* CuGe<sub>2</sub>P<sub>3</sub> (301) surface in Imm2: r²SCAN surface energy 0.90 J/m2
* Hf4Si3AsTe4 in P-42m: r²SCAN resistivity at 300 K 17.8 μΩ cm
* Ag<sub>5</sub>Mn<sub>4</sub>Ga<sub>5</sub>CrTe<sub>15</sub> in Cm: r²SCAN density 5.50 g/cm³, energy above competing phases 50 meV/atom, cohesive energy 3.00 eV/atom, states at Fermi level 0.03 per eV per atom
* MgZrH4 in R-3m: r²SCAN density 3.70 g/cm³, energy above competing phases 22 meV/atom, cohesive energy 3.23 eV/atom, states at Fermi level 0.09 per eV per atom
* ScZrTc<sub>4</sub> in F-43m: r²SCAN computed band gap 0.00 eV
* BeTe (beryllium telluride) in P6<sub>3</sub>mc: G0W0 with spin-orbit coupling computed band gap 3.07 eV [expt.: BeTe (F-43m): band gap = 2.8 eV]
* TlBaGaTe<sub>5</sub> in I4/mcm: r2SCAN+rVV10 shear modulus 15 GPa, Young's modulus 38 GPa
* CuZn2As2O6 in Pbam: r2SCAN+U shear modulus 21 GPa, Young's modulus 56 GPa
* Na<sub>2</sub>LiTaNb<sub>2</sub>O<sub>6</sub> in R3m: HSE06 computed band gap 0.21 eV
* Na<sub>2</sub>TiF<sub>6</sub> (sodium hexafluorotitanate) in R3, (01-15) face: r²SCAN surface energy 0.33 J/m2
* TiNb<sub>3</sub>Zn in I4mm, spin-orbit: if heavy: r²SCAN logarithmic mean energy of the phonons that couple in r2SCAN, with any correction for spin-orbit coupling 11.8 meV, London penetration depth without defects in r2SCAN, with any correction for spin-orbit coupling 58 nm, coherence length without defects in r2SCAN, with any correction for spin-orbit coupling 20 nm, spread of the superconducting gap over the Fermi surface in r2SCAN, with any correction for spin-orbit coupling 31 %, product of λ and the phonons' mean square energy in r2SCAN, with any correction for spin-orbit coupling 315 meV²
* Tl<sub>2</sub>Pb<sub>3</sub>O<sub>4</sub> in C2/c: HSE06 with spin-orbit coupling computed band gap 2.10 eV